Computed values

[PET-OMAD-S (machine-learned potential)] Cd3Ag3AsP2 in P-6 (remark: without LO-TO splitting): highest optical phonon frequency at Γ = 249 cm⁻¹
[r2SCAN meta-GGA] LuYO3 in P3m1, No. 156, in the unit cell of LaYO3: calculated energy band gap = 4.3 eV
[MS2] BaSc2Si2 in P4mm, No. 99: calculated Eg^dir = 1.014 eV
[SevenNet-0 (machine-learned potential)] In2HfNbSi2 in P-3m1, No. 164: volume = 19 Å^3/atom
[DFT (PBE)] CaSrTi2O6 in Pmm2, No. 25, (001) in-plane biaxial strain of -1.5%: volume = 12 Å^3/atom
[DFT (PBEsol)] AgIn in C2/m, No. 12, -3.6% equibiaxial strain in (001), other strain components zero: lowest zone-centre optic mode frequency (negative when imaginary) = 72.90 cm⁻¹
[HSE06 hybrid DFT] AlIn3NSb3 in R3m, No. 160: calculated energy band gap = 0.0 eV
[DFT-LDA] Mg5ZnSe6 in R3: average electron effective mass = 0.17 m₀
[r2SCAN+rVV10] GeSb2S4 in R-3m, No. 166: DOS near EF (about ±0.2 eV) = 0.364 states/eV per atom, total energy with respect to the R3m structure = 139.2 meV atom⁻¹
[DFT (PBE)] Zr3Ti3In2C2 in P-4m2: a = 4.425 angstrom, cell length c = 8.814 angstrom, ρ_calc = 6.457 g/cc, average nearest-neighbor distance = 2.369 angstrom, minimum first-shell distance around Zr = 2.212 angstrom, distance from zirconium to the furthest atom in its first coordination sphere = 2.281 angstrom
[DFT (PBEsol)] orthorhombic sodium hydroxide, +4.5% equibiaxial strain in (001), other strain components zero: average electron effective mass = 0.48 m₀
[SevenNet-0+D3(BJ) (machine-learned potential)] PbAl2ZrO6 in P4/mmm, No. 123: lowest zone-centre optic mode frequency (negative when imaginary) = -220.5 cm⁻¹
[DFT (PBEsol)] MgPb3 in Pm-3m, No. 221: bulk modulus K = 47 GPa
[DFT (PBEsol)] Al2PAs in R3m, No. 160, (11-20) in-plane biaxial strain of -3.6%: a = 3.863 angstrom, cell length c = 18.62 angstrom, ρ_calc = 3.211 g/cc, average nearest-neighbor distance = 2.343 angstrom, minimum first-shell distance around As = 2.385 angstrom, distance from arsenic to the furthest atom in its first coordination sphere = 2.414 angstrom
[RPBE] TiCo6Ge3Si3 in P3m1, No. 156: DOS near EF (about ±0.4 eV) = 0.745 states/eV per atom, DOS spin polarization near EF = -1.12 %, max. atomic spin moment ms = 0.271 μ_B
[MACE-MPA-0 (machine-learned potential)] Cd4Zn4S3Te5 in P3m1, No. 156: lowest zone-centre optic mode frequency (negative when imaginary) = 16.62 cm⁻¹
[DFT (PBE)] ilmenite sodium antimonate: ε(0) = 8
[HSE06@PBE] YAl2N3 in Cmc21, No. 36, uniaxial [010] strain of +2%: calculated energy band gap = 3.7 eV
[DFT (PBEsol)] Cd2InVO6 in C2/m, +1% uniaxial strain along [001]: a = 9.378 angstrom, cell parameter along the b axis = 5.543 angstrom, cell length c = 5.460 angstrom, ρ_calc = 6.927 g/cc, average nearest-neighbor distance = 1.969 angstrom, minimum first-shell distance around In = 2.145 angstrom
[SevenNet-0 (machine-learned potential)] HfNb4C2N3 in R3m, No. 160: volume = 11 Å^3/atom
[EAM (force field)] CoAl3 in P4/mmm, No. 123: C11 = 65.35 GPa, C12 = 87.41 GPa, C13 = 68.67 GPa, C33 = 152.3 GPa, C44 = 32.89 GPa
[DFT (PBEsol)] elpasolite cesium lithium yttrium chloride in Fm-3m, No. 225, uniaxial [110] strain of -1%: elastic strain energy = 0.291 meV atom⁻¹, axial stress under uniaxial loading (tensile positive) = -0.341 GPa
[DFT (PBEsol)] TaSiC2 in P3m1, No. 156: ρ_calc = 7.950 g/cc, average nearest-neighbor distance = 1.960 angstrom, a = 3.214 angstrom, cell length c = 10.88 angstrom, average of the 4 shortest interatomic distances from the Ta site = 2.062 angstrom
[DFT-LDA] Cd2SeTe, nanosheet: DOS near EF (about ±0.2 eV) = 0.212 states/eV per atom